Computed values

SnAgLi2 (space group F-43m), at 20 GPa / PBEsol+D3(BJ) / density of states within about 0.2 eV of the Fermi level: 0.202 states/eV per atom / mean Fermi velocity: 11.79 10⁵ m/s
CdLa (space group Pm-3m), on the lattice of LaZn / r2SCAN+rVV10 / density of states within about 0.2 eV of the Fermi level: 1.133 states/eV per atom / mean Fermi velocity: 3.881 10⁵ m/s
GaNiPdCu (space group F-43m) / optB88-vdW / density of states within about 0.2 eV of the Fermi level: 0.532 states/eV per atom / mean Fermi velocity: 5.705 10⁵ m/s
Re2TiTa (space group P2/m), -1% biaxial strain in the (001) plane / DFT-PBE / density of states within about 0.2 eV of the Fermi level: 0.504 states/eV per atom / energy relative to the unstrained cell: 3.989 meV/atom / mean in-plane stress, positive in tension: -3.997 GPa